First-principles data

- [1-10] asymmetric tilt boundary Σ3(77-2)/(1 1 10) in BCC Nb: PBEsol + Landauer transport (remark: the same calculation in r2SCAN missed its lab check) specific resistance 0.529 fΩ m², mean electron reflection probability (incident from the (77-2) grain) 49.4 %, mean electron reflection probability (incident from the (1 1 10) grain) 51.4 %, Landauer conductance per area 0.9514 ×10¹⁵ S/m²
- (30-32) symmetric tilt grain boundary about the [1-210] axis in hcp Ru: LAK + Landauer transport (remark: the same calculation in r2SCAN missed its lab check) specific resistance 0.685 fΩ m², mean electron reflection probability 51.4 %, Landauer conductance per area 0.7514 ×10¹⁵ S/m²